RPBE run on cobalt aluminide (CoAl) (No. 221), sheared along [100] on (001), cell otherwise free to relax (remark: the same calculation in r2SCAN missed its lab check) finished: τ_ideal (true shear stress, first peak) = 24.4 GPa
PBEsol on HSE06 geometries run on w-aluminum nitride, B–Zr defect pair (BAl–ZrAl), charge -1, spin 1, about Cs symmetry, nucleus: N with 3 Al at 1.83 to 1.85 Å and 1 Zr at 2.40 Å, 2.4 Å from the atom with the most spin (remark: sensitive to the k-mesh) finished: ¹⁴N Fermi contact hyperfine constant = 3.24 MHz, nitrogen-14 anisotropic hyperfine parameter (A∥ − a)/2 = -0.71 MHz, ¹⁴N nuclear quadrupole coupling constant = 0.21 MHz, Voronoi atomic spin population ρ = 0.098 electrons
HSE run on corundum (alumina), Ca–N defect pair (CaAl–NO), charge -1, spin 1/2, about C1 symmetry, nucleus: O with 4 Al at 1.85 to 1.97 Å, 2.63 Å from the atom with the most spin finished: p-orbital spin population in the atom's PAW sphere = 0.019 electrons
r²SCAN run on cubic SiC (3C, F-43m) with 3.12% of the silicon atoms replaced by vanadium (1.5×10²¹ cm⁻³), periodic dopant array, charge state q = 0, cell fixed to the undoped r2SCAN lattice, local symmetry -42m, no SOC (remark: not checked against measurements; another form is close in energy, and other methods may prefer it; other states lie between the host-like edges) finished: calculated doping-induced band gap change between the host-like band edges = 0.110 eV
HSE06 on r²SCAN geometries run on amorphous In-Ga-O with In:Ga = 1:2, In atom (bonded to 6 O; 2.79 Å from the defect) at interstitial H (charge +1; as a hydroxyl; nearest metals Ga at 2.3 Å, Ga at 2.5 Å, Ga at 2.6 Å, In at 2.8 Å and In at 2.9 Å) (remark: such values missed their lab check, which had only other elements; a learned potential made the glass) finished: quadrupole coupling constant C_Q of ¹¹⁵In = -132 MHz
r²SCAN+rVV10 on rescaled rev-vdW-DF2 geometries run on tungsten replacing one silicon atom 0.5 Å beneath the C54-phase TiSi2(131) surface terminated by silicon and titanium, c > b > a cell setting (remark: the same calculation in rev-vdW-DF2 missed its lab check on pure metals) finished: substitution energy of W for Si relative to bulk W and bulk Si = 1.26 eV, seg. energy (ref. like site at depth 4.6 Å, negative favors this site) = -0.84 eV
PBEsol ΔSCF on r²SCAN+rVV10 geometries run on pristine (10-10) facet of β-phase Si3N4, C atom (in C2H5; bonded to 2 H and C, and to Si of the surface) of reacted ZnEt2 (split into C2H5Zn (on N) and C2H5 (on Si)), adsorbed at a surface density of 0.76 × 10¹⁴ per cm² (remark: not checked against measurements; other products may be lower) finished: ΔBE(C 1s) relative to C bonded to 2 H, C and Zn in gaseous ZnEt2 = 0.35 eV
r²SCAN run on amorphous In2O3, O atom (bonded to 4 In; 3.81 Å from the defect) at an O vacancy holding one H (charge +1; as H on metal; the missing O was bonded to 4 In; nearest metals In at 2.2 Å, In at 2.3 Å, In at 2.3 Å, In at 2.6 Å and In at 3.9 Å) (remark: such values missed their lab check; a learned potential made the glass; the sign means little, as η is near 1) finished: C_Q(¹⁷O) = -2.71 MHz, ηQ = 0.99
ωB97X-D3(BJ) run on gas-phase oxidative addition NbCp(CO)3 + CH4 → NbH(CH3)Cp(CO)3 finished: entropy of reaction at 298 K and 1 bar = -141.4 J/(mol K), zero-point energy correction to the reaction enthalpy = -2.5 kJ/mol
DD-PBE0 run on F on O's site in amorphous InGaZnO4, at an O site originally bonded to Ga at 1.82 Å, Zn at 2.01 Å, In at 2.11 Å, Fermi level at the conduction band minimum, against ½F2 and ½O2 (remark: a learned potential made the glass; not checked against measurements; one site in one model; includes a lasting rearrangement of the glass) finished: formation energy of the defect in the +1 charge state = -0.33 eV
PBEsol on HSE06 geometries run on cubic Y2O3 (Ia-3), interstitial H next to interstitial H, charge -1, spin 1/2, about C3 symmetry, nucleus: Y with 6 O at 2.27 to 2.31 Å, 4.36 Å from the atom with the most spin, mean of 3 alike (remark: this charge is never the stable one; the isotropic part lacks core polarization) finished: ⁸⁹Y Fermi contact coupling a_iso = -3.92 MHz, axial component b of the ⁸⁹Y hyperfine tensor (where A∥ = a + 2b) = -0.55 MHz
r²SCAN run on excess Ni atom in non-crystalline AlN, mean of per-cell minimum-energy sites (remark: not checked against measurements; a learned potential made the glass; charge or spin leaves the guest in some cells) finished: acceptor level (0/−1) above Ev = 2.37 eV
GGA-PBEsol run on W (Im-3m), solute Al on the (110) surface, unreconstructed, with the step along [1-11], on the vicinal (5 4 -1) surface with terraces 11.6 Å wide, one Al per 8.2 Å of step, with Al as an adatom on the terrace (remark: converged only to about 0.04 eV) finished: ΔΦ relative to the clean surface = -0.21 eV
RPBE//r²SCAN+rVV10 run on Nb(110) surface carrying 19.6 adsorbed nitrogen atoms per nm², with no termination before adsorption, 0.92 nm² surface cell (remark: r2SCAN+rVV10 missed its lab check on level shifts) finished: electronic work function = 4.48 eV, modification-induced work function change, ΔΦ = 0.09 eV
harmonic transition-state theory on rev-vdW-DF2 run on decomposition of Rh(CH2CHCH2)(CO)2* to Rh(CH2CHCH)(CO)2* + H* over Al/Rh-terminated RhAl(110) in the presence of coadsorbed CH3CH(CH2)CH3 (2.0 nm⁻²), surface cell area 1.01 nm² (remark: this method missed its lab check on clean surfaces' barriers; the barrier may be too high, as the path starts above the reactants' lowest state; may be too fast, as any rise to the separated fragments isn't counted) finished: log₁₀ of the reaction probability per gas-surface collision at 300 °C, without blocking by the layer = 0.0
transition-state theory on PBEsol with r²SCAN+rVV10's prefactor run on a single Sn adatom at an A step (with a square microfacet) of Os(0001) (remark: the same calculation in r2SCAN+rVV10 missed its lab check on barriers) finished: hopping rate per path for step descent at 25 °C = 4.3e+10 s⁻¹
RPBE//r²SCAN+rVV10 run on hydroxylated monoclinic HfO2(-111) with 2.3×10¹⁴ cm⁻² terminal and 2.3×10¹⁴ cm⁻² bridging OH groups, reaction Cr(CO)6 → Cr(CO)5* + CO (neutral ligand's displacement), 1.31 nm² surface cell (remark: not checked against measurements; a more strongly bound state lies off this path) finished: ΔE_ads before reaction (negative if bound) = 0.50 eV
RPBE on r²SCAN geometries run on bare buckled-dimer Ge(100)-p(2×2) + F (9.4 nm⁻²), recoil ejection of F from the surface, F knocked outward at 0° to the surface normal, no atom higher, 1 F-Ge bond to the substrate, 1.28 nm² supercell at 0 K (remark: the same calculation in r2SCAN missed its lab check on differences between elements' cohesive energies) finished: E_removal (neutral F to infinite separation, unrelaxed) = 4.66 eV
r²SCAN run on amorphous Ga-Zn-O with Ga:Zn = 5:1, O atom (bonded to 3 Ga; 3.01 Å from the defect) at an O vacancy holding two H (charge +2; as one H on metal and a hydroxyl; the missing O was bonded to 2 Ga and 1 Zn; nearest metals Ga at 1.8 Å, Ga at 2.1 Å, Zn at 2.5 Å, Ga at 2.9 Å and Ga at 3.1 Å) (remark: such values missed their lab check; a learned potential made the glass) finished: C_Q(¹⁷O) = 5.97 MHz, ηQ = 0.33
binary-encounter-Bethe (BEB) theory on G0W0 levels//ωB97X-D3(BJ) run on gaseous HC3N, name: cyanoacetylene (remark: not checked against measurements) finished: electron-impact total ionization cross section (TICS) at 12 eV = 0.0330 Å², electron-impact total ionization cross section (TICS) at 15 eV = 0.643 Å², electron-impact total ionization cross section (TICS) at 20 eV = 2.12 Å², electron-impact total ionization cross section (TICS) at 30 eV = 4.38 Å², electron-impact total ionization cross section (TICS) at 50 eV = 6.43 Å², electron-impact total ionization cross section (TICS) at 70 eV = 6.96 Å²
PBEsol on r²SCAN geometries run on Ti3AlC(001)/m-HfO2(001)/Ti3AlC(001) MIM structure, Cl on C's site (0.8 Å into the electrode from the electrode's outer plane; nearest its centre are Cl at 0.0 Å, Ti at 2.3 Å and Ti at 2.3 Å) in a stack (remark: atoms' shifts narrowly missed their lab check; one small model of the interface; includes a wider rearrangement of the stack; the stack's own moments are left out) finished: defect-induced initial-state Hf 4f core-level shift for one atom 4.0 Å from the defect center = 0.04 eV, defect-induced initial-state Ti 2p core-level shift for one atom 4.1 Å from the defect center = 0.11 eV
HSE run on interstitial H near the interface of SiO2 on relaxed Si0.75Ge0.25(001), 5.8 Å into the amorphous SiO2 from interface 2, bonded to 1 O at charge +1, bonded to 1 Si at charge -1 (remark: one site in one model; this method missed its lab check) finished: isotropic 1H hyperfine parameter at the most spin-polarized atom in charge state 0 = 1468.7 MHz
optB88-vdW//rev-vdW-DF2 run on Al(Me-amd)(CH3) adsorbed on Al/Cu-terminated θ-CuAl2(101), Me-amd: N,N'-dimethylacetamidinate (remark: the same calculation in rev-vdW-DF2 missed its lab check) finished: formation energy w.r.t. Al(s) + CH4(g) + NH3(g) + H2(g) = 2.48 eV
PBEsol on HSE06 geometries run on monoclinic ZrO2 (P21/c), Si on Zr's site next to Y on Zr's site, charge 0, spin 1/2, about C1 symmetry, nucleus: O with 3 Zr at 2.10 to 2.22 Å and 1 O at 2.18 Å, 2.18 Å from the atom with the most spin (remark: a lower, rearranged state exists) finished: isotropic ¹⁷O hyperfine constant A_iso = -40.6 MHz, anisotropic ¹⁷O hyperfine coupling constant b (A∥ = a + 2b) = -53.6 MHz, eQV_zz/h at the ¹⁷O nucleus = -5.74 MHz, Voronoi atomic spin population ρ = 0.350 electrons
PBEsol on HSE06 geometries run on HfZrO4 (Pc), Si on Hf's site next to W on Hf's site, polar orthorhombic phase, Hf and Zr in alternate (001) planes, charge -1, spin 3/2, about C1 symmetry, nucleus: W with 6 O at 2.06 to 2.18 Å, part of the defect and with the most spin (remark: transition-metal guests' couplings missed their lab check; much of the isotropic part may be the PAW potential's error; the PAW potential made test molecules' isotropic parts too large; the orbital term is left out, and may be large; the isotropic part lacks core polarization) finished: isotropic component of the ¹⁸³W hyperfine interaction = -59.6 MHz
PBEsol on r²SCAN geometries run on niobium disilicide (NbSi2) (No. 180), vacancy-assisted Ru migration, occupying the Nb lattice site, associated with a missing Nb atom (remark: not checked against measurements) finished: solute–vacancy binding energy (positive = attractive) = 0.35 eV
PBEsol on HSE06 geometries run on disilicon dinitride oxide (Si2N2O) (No. 36), B–F defect pair (BSi–FO), charge -1, spin 1/2, about C1 symmetry, nucleus: F with 1 Si at 1.69 Å, part of the defect, 1.69 Å from the atom with the most spin (remark: this charge is never the stable one; in a test radical the isotropic part was over 25% off the all-electron value) finished: isotropic part of the fluorine-19 hyperfine coupling = 547 MHz, ¹⁹F dipolar hyperfine coupling T (A∥ = A_iso + 2T) = 171 MHz
r²SCAN run on one bromine atom introduced into the amorphous Ti42Si8N50 structure, in one cell, at the highest saddle of the easiest endless path, with nearby atoms Ti 2.33, Si 2.39, Ti 2.49, Ti 2.55, N 2.60, N 2.65, N 2.66 Å away (remark: a learned potential made the glass; no mode is imaginary here, as the unstable one also moves the host) finished: lowest of the three local vibrational mode (LVM) frequencies of Br in the frozen host = 23 cm⁻¹, second-highest of the three vibrational frequencies of Br in the frozen host = 219 cm⁻¹, wavenumber of the highest of three localised bromine modes in a rigid host = 284 cm⁻¹
ωB97M-V/SMD//B3LYP-D4 run on aqueous oxidation of the Si-H bond of Si(CH3)3-H (a cluster model of hydrogen-rich SiC or SiCO) by H2O2, oxidation by a one-step mechanism, 1 mol dm⁻³ etchant, 3 explicit water molecules added (remark: this method missed its lab check; B3LYP-D4 and ωB97M-V disagree, so the saddle may be misplaced; probably too high, as this functional overestimates saddles with a long O-O bond) finished: gas-phase ΔEel part of the activation Gibbs energy at 25 °C = 96.7 kJ/mol, solvation contribution to the Gibbs free energy of activation (implicit solvent, 25 °C) = 28.8 kJ/mol, ZPE correction to the activation free energy at 25 °C = -7.4 kJ/mol, thermal enthalpy contribution to the Gibbs free energy of activation at 25 °C = 1.8 kJ/mol, -TΔS term in the Gibbs free energy barrier at 25 °C = 45.2 kJ/mol
r²SCAN+rVV10//rev-vdW-DF2 run on Rh(MeCp)(chd) adsorbed on Rh(100), chd: 1,3-cyclohexadiene (remark: the same calculation in rev-vdW-DF2 missed its lab check; an adsorbed state has a lower form, perhaps behind a barrier) finished: surface binding energy of the adsorbate, Eb (negative if bound) = -2.19 eV, formation energy (reference species: Rh(s), CH4(g), H2(g)) = 12.49 eV
r²SCAN+rVV10 run on hydroxylated α-cristobalite SiO2(101) with 4.9 single silanols per nm², reaction O-Mn(iPr-amd)* + NH3 → O-Mn(NH2)* + HiPr-amd (co-reactant's ligand exchange; following O-H* + Mn(iPr-amd)2 → O-Mn(iPr-amd)* + HiPr-amd; the grafted Mn is bonded to one O and one OH of the surface; iPr-amd = N,N'-diisopropylacetamidinato), 1.63 nm² surface cell (remark: other bonds change too) finished: ZPE correction to the reaction energy, separated reactants → separated products = 0.20 eV
DD-PBE0 on HSE06 geometries run on argutite (germanium dioxide), Cd substitutional on Ge (CdGe), charge -1, spin 1/2, about D2h symmetry, nucleus: Ge with 6 O at 1.83 to 1.93 Å, 2.92 Å from the atom with the most spin, mean of 2 alike (remark: the isotropic part lacks core polarization) finished: isotropic component of the germanium-73 hyperfine tensor = 11.0 MHz, b(⁷³Ge) (hyperfine tensor with A∥ = a + 2b) = -0.12 MHz